Within M05-2X, O1 S1 Sn1 (space group #198) (remark: doubtful) is found to have an extinction coefficient at 589 nm of 0.000.
Within B3LYP, ordered BiSbSe0.5Te2.5 (space group #10) (remark: doubtful) is found to have an extinction coefficient at 589 nm of 2.781.
Within TPSS, GeS2 (germanium disulfide) (space group #137) (remark: doubtful) is found to have an extinction coefficient at 589 nm of 0.074 and an extinction coefficient at 193 nm of 1.860.
Ga4C3 (space group C2/m) was studied in r²SCAN (remark: doubtful: two programs disagree under PBEsol), where its extinction coefficient at 589 nm equals 0.126 and its refractive index at 193 nm equals 2.674.
Co10CuNi (space group Cm) was studied in r²SCAN (remark: doubtful: two programs disagree under PBEsol), where its extinction coefficient at 589 nm equals 4.756 and its extinction coefficient at 193 nm equals 1.538.
ordered Li2RhAl0.75Ga0.25 (space group #215) was studied in LAK (remark: doubtful), where its extinction coefficient at 589 nm equals 3.725.
O7 S1 Sn4 (space group #146) was studied in r²SCAN (remark: doubtful), where its extinction coefficient at 589 nm equals 0.210.
Within r²SCANh, InAlGa3Sb5 (space group Cm) (remark: doubtful) is found to have an extinction coefficient at 589 nm of 0.639.
Within PBEsol, O8 Sr1 Te1 V2 (space group #12) (remark: doubtful: two programs disagree under PBEsol) is found to have an extinction coefficient at 589 nm of 0.519 and an extinction coefficient at 193 nm of 1.485.
RuAl2 (space group I4/mmm) was studied in PBEsol (remark: doubtful: two programs disagree under PBEsol), where its extinction coefficient at 589 nm equals 1.081.
Mn2CoIrNi5 intermetallic (space group #8) was studied in PBEsol (remark: doubtful: two programs disagree under PBEsol), where its extinction coefficient at 589 nm equals 4.888.
Li2RhAl intermetallic (space group #216) was studied in SCAN+rVV10 (remark: doubtful), where its extinction coefficient at 589 nm equals 3.855.